DFT results

formula	space group	theory	remark	highest-frequency Γ mode without LO–TO splitting [cm⁻¹]
Ca₂MgAsSb	No. 36	PET-OMat-S (machine-learned potential)	without LO-TO splitting	269
MgIr8	I4/mmm	DFT (PBEsol)	without LO-TO splitting	345